transition-state theory on r2SCAN+rVV10 predicts that the reaction O-H* + Hf(OiPr)4 → O-Hf(OiPr)3* + iPrOH (Hf(OiPr)4 = tetraisopropoxohafnium) at a full inhibitor layer of aniline (bound by aniline + OH* → C6H6N* + H2O; 4.2 per nm²) on amorphous HfO<sub>2</sub> surface bearing 6.7 OH groups per nm² (at a gas pressure of 10 Pa, in a 1.19 nm² simulation cell) (remark: not checked against measurements; a surface atom is drawn up, over an unknown barrier; an unconfirmed saddle; crowded by its periodic images; one patch of a glass that a learned potential made; with estimated vibrations) has a log10 of the net rate per site in s⁻¹, ignoring competing reactions (150 °C) of -13.2, a log10 of the net rate per site in s⁻¹, ignoring competing reactions (250 °C) of -11.7 and a log10 of the net rate per site in s⁻¹, ignoring competing reactions (350 °C) of -10.7.